According to HSE06, Mg6CdO7 in Immm, orthorhombic (on the lattice of Mg6ZnO7) has a theoretical band-gap energy of 4.47 eV.

At the HSE06 level, SrPdBr6 in R-3, rhombohedral shows a theoretical band-gap energy of 1.77 eV.

At the r2SCANh level, SrSnF6 in P312, trigonal shows a theoretical band-gap energy of 7.70 eV.

At the HSE06 level, GaAlAsSb in Pmm2, orthorhombic (at 3 GPa) shows a theoretical band-gap energy of 0.92 eV.

According to r2SCAN+rVV10, AuAlS2 in P2/c has a theoretical band-gap energy of 0.84 eV.

At the rVV10 level, RuAlCl6 in R-3m, rhombohedral (-1% uniaxial strain along [0001]) (remark: not the ground state; doubtful: the run may have ended in a false, metastable or unconverged electronic or spin state) shows a theoretical band-gap energy of 0.00 eV.

According to HSE06, ZrCo2P2 in I4/mmm, tetragonal has a theoretical band-gap energy of 0.00 eV.

According to LDA, Hf3Zr in Pmm2, orthorhombic (on the lattice of Sc3Zr) has a theoretical band-gap energy of 0.00 eV.

According to WC, SrCa2Ga3 in P4/mmm, tetragonal has a theoretical band-gap energy of 0.00 eV.

According to HSE06, Sr2CaO2ClBr in I4mm has a theoretical band-gap energy of 4.65 eV.

At the PBEsol level, KAgF2 in P63/mmc, hexagonal (+3% biaxial strain in the (11-20) plane) shows a theoretical band-gap energy of 1.49 eV.

At the OFR2 level, Sc3Co6CdIn2 in C2/m shows a theoretical band-gap energy of 0.00 eV.

At the r2SCAN level, Cd2Si2P3As in C2 shows a theoretical band-gap energy of 1.54 eV.

According to PBEsol, Hg3ZnSe2Te2 in Amm2, orthorhombic has a theoretical band-gap energy of 0.00 eV.

At the LDA level, HfPd2 in I4/mmm, tetragonal shows a theoretical band-gap energy of 0.00 eV.

At the evGW@r2SCAN level, Ga2AlSb3 in C222, orthorhombic shows a theoretical band-gap energy of 1.13 eV.

According to HSE06, Ga4Al3As7 in R3m, rhombohedral has a theoretical band-gap energy of 1.76 eV.

According to PBEsol, LaSc2In3 in P4/mmm, tetragonal (on the lattice of LaY2In3) has a theoretical band-gap energy of 0.00 eV.

According to revPBE0, Hg5S4Se in R3m, rhombohedral has a theoretical band-gap energy of 0.73 eV.

At the LDA level, Ag2Cu2BiSb in P-4m2, tetragonal shows a theoretical band-gap energy of 0.00 eV.

At the optB88-vdW level, K2CaSn2S4 in C2/m, monoclinic (+2.4% biaxial strain in the (100) plane) shows a theoretical band-gap energy of 1.12 eV.

According to r2SCAN, BeMgGe2As4 in I-42m, tetragonal (remark: doubtful: the gap is so narrow that the bands may be crossed or inverted) has a theoretical band-gap energy of 0.08 eV.

According to r2SCAN, Hf4InGaC2 in P-6m2, hexagonal has a theoretical band-gap energy of 0.00 eV.

According to LC-ωPBE, Cu2GaBS4 in I-4, tetragonal (+4.5% uniaxial strain along [100], other dimensions held) has a theoretical band-gap energy of 7.81 eV.

According to r2SCAN, SrAl2PtPb in Fmm2, orthorhombic has a theoretical band-gap energy of 0.00 eV.

At the HSE06+D3(BJ) level, TiS2 in Cm, monoclinic (remark: doubtful) shows a theoretical band-gap energy of 0.34 eV. As measured, TiS2 (C6 (CdI2 type), P-3m1) has an optical gap of 0.7 eV (298 K, near-stoichiometric, slightly Ti-rich).

According to LDA, SnGePb6 in P3m1 has a theoretical band-gap energy of 0.00 eV.

According to DD-r2SCANH, LiNbO3-type MgTiO3 has a theoretical band-gap energy of 5.84 eV. As measured, MgTiO3 (geikielite, R-3) has a band gap of 3.7 eV.

At the r2SCAN+rVV10 level, L12 TiCo3 in Pm-3m (remark: doubtful) shows a theoretical band-gap energy of 0.00 eV.

According to CAM-B3LYP, coloradoite (HgTe) has a theoretical band-gap energy of 2.12 eV. Measurements on it find a band gap of 0.0 eV (300 K).

According to DD-r2SCANH, ScSi2NbO8 in I-4m2, tetragonal has a theoretical band-gap energy of 5.23 eV.

According to r2SCAN, V3Mn2Pd in P4/mmm has a theoretical band-gap energy of 0.00 eV.